According to PET-OMat-S (machine-learned potential), In2Sc3YN6 [#156] has a lowest optical phonon frequency at Γ (imaginary shown as negative) of 72.07 cm-1.

According to SCAN, Ag2Au [I4/mmm] (+3% biaxial strain in the (001) plane) has a calculated bandgap of 0.00 eV.

At the DFT (PBEsol) level, SbTlF6 [#148] shows a hole effective mass (harmonic mean over directions) of 2.288 mₑ, a modulus of rigidity (Hill average) of 1.92 GPa, an E_VRH of 4.09 GPa, a C11 of 3.86 GPa, a C12 of -1.34 GPa and a C13 of 1.65 GPa.

At the MACE-MPA-0 (machine-learned potential) level, Al4Co3Ru [#123] shows a lowest optical phonon frequency at Γ (imaginary shown as negative) of 109.4 cm-1.

At the PBEsol+DMFT level, PdAuCu2 [R3m] shows a largest long-lived d-shell local moment in the paramagnetic state of 0.027 Bohr magnetons, a largest equal-time local magnetic moment of any d shell of 0.611 Bohr magnetons and a quasiparticle mass enhancement of 1.017.

According to optB88-vdW, Pb2TeBr2 [#166] has a lowest optical phonon frequency at Γ (imaginary shown as negative) of 39.50 cm-1.

According to DFT (r2SCAN), MnNb5 [#65] has a DOS within ~0.2 eV of EF of 0.945 states/eV per atom.

At the DFT (PBEsol) level, Nb3TaN4O4 [#1] shows a one-third of the trace of the high-frequency dielectric tensor of 10.22 and an orientationally averaged refractive index in the long-wavelength limit of 3.197.

According to MACE-MPA-0 (machine-learned potential), TaSr2NO3 [#63] (-1.2% biaxial strain in the (010) plane) has a strain-induced change in total energy of 3.056 meV per atom and an average in-plane stress (tensile positive) of -2.750 GPa.

At the PET-MAD-S 1.6 (machine-learned potential) level, Na2SnF6 [P-31m] (remark: without LO-TO splitting) shows a highest optical phonon frequency at Γ of 570 cm-1.

According to hybrid DFT (HSE06), In2La3 [#71] (-2.4% biaxial strain in the (010) plane) has a DOS within ~0.2 eV of EF of 0.613 states/eV per atom, a strain-induced change in total energy of 9.169 meV per atom and an average in-plane stress (tensile positive) of -1.970 GPa.

According to DFT (r2SCAN), Ca3YLu2Ir6 [Cmmm] (remark: without LO-TO splitting) has a highest optical phonon frequency at Γ of 256 cm-1.

At the hybrid DFT (HSE06) level, TlSbF4 [C2] (+2% biaxial strain in the (001) plane) shows a calculated lowest direct band-gap energy E_dir of 5.437 eV.

According to DFT (r2SCAN), InPd2F8 [#12] (+0.5% uniaxial strain along [010]) has an a-axis lattice constant of 8.997 Å, a cell length b of 6.895 Å, a cell parameter along the c axis of 4.927 Å, a crystal density of 5.297 g cm⁻³, a nearest-neighbor distance averaged over all atoms of 1.971 Å and a shortest center-to-vertex distance in the In coordination polyhedron of 2.063 Å.

According to PET-OMat-S+D3(BJ) (machine-learned potential), HfZrTiS6 [P3m1] has a formation enthalpy of -1.57 eV/atom.

At the DFT (LDA) level, PtV2HfS8 [#12] (on the lattice of HfSn2PtS8) shows a net magnetic moment μ of 0.17 μB per atom.